Calculated properties

scheelite-type barium molybdate(VI) (I4₁/a, #88), (001) surface plane / HSE06, as a correction to r2SCAN+rVV10 / HSE06 ionization potential of the most stable surface 8.01 eV / EA (HSE06) 2.45 eV
magnesium titanium nitride MgTiN₂ (R-3m, #166), (10-14) surface plane / HSE06, as a correction to r2SCAN+rVV10 / HSE06 ionization potential of the most stable surface 4.55 eV / EA (HSE06) 3.27 eV
yttrium molybdenum boride YMoB₄ (Pbam, #55), (211) surface plane / HSE06, as a correction to r2SCAN+rVV10 / HSE06 ionization potential of the most stable surface 4.36 eV / EA (HSE06) 3.84 eV
GeSe₃Si (C2/m, #12), (001) surface plane / HSE06, as a correction to r2SCAN+rVV10 / HSE06 ionization potential of the most stable surface 5.39 eV / EA (HSE06) 3.93 eV
melilite-type BeCa₂O₇Si₂, (101) surface plane / HSE06, as a correction to r2SCAN+rVV10 (remark: about 1.5 eV more on a face of like energy) / HSE06 ionization potential of the most stable surface 7.69 eV / EA (HSE06) 0.76 eV
4H-carborundum, (11-20) surface plane / HSE06, as a correction to r2SCAN+rVV10 / HSE06 ionization potential of the most stable surface 6.43 eV / EA (HSE06) 3.29 eV [observed: SiC (4H, P63mc): electron affinity 3.7 eV (approximate); SiC (cubic, F-43m): ionisation energy 7 eV (photoemission threshold)]
sodium strontium tin selenide Na₂SrSnSe₄ (I-42m, #121), (100) surface plane / HSE06, as a correction to r2SCAN+rVV10 / HSE06 ionization potential of the most stable surface 6.67 eV / EA (HSE06) 3.76 eV
magnesium germanium diarsenide (I-42d, #122), (110) surface plane / HSE06, as a correction to r2SCAN+rVV10 / HSE06 ionization potential of the most stable surface 5.35 eV / EA (HSE06) 3.57 eV
Rb2MgZnF6 (Fm-3m), (100) surface / HSE06, as a correction to r2SCAN (remark: from the mean of two faces 2.0 eV apart) / HSE06 ionization potential of the most stable surface 8.48 eV / EA (HSE06) 0.24 eV
thallium cadmium tin telluride Tl₂CdSnTe₄ (I-42m, #121), (110) surface plane / HSE06, as a correction to r2SCAN+rVV10 (remark: about 1.0 eV more on a face of like energy) / HSE06 ionization potential of the most stable surface 4.04 eV / EA (HSE06) 3.60 eV
ZnAl2GeN4 (Pmn21), (010) surface / HSE06, as a correction to r2SCAN (remark: about 0.6 eV less on a face of like energy) / HSE06 ionization potential of the most stable surface 6.88 eV / EA (HSE06) 2.43 eV
CdCu₂Se₃SnTe (Cm, #8), (001) surface plane / HSE06, as a correction to r2SCAN+rVV10 (remark: from the mean of two faces 0.3 eV apart) / HSE06 ionization potential of the most stable surface 5.21 eV / EA (HSE06) 4.45 eV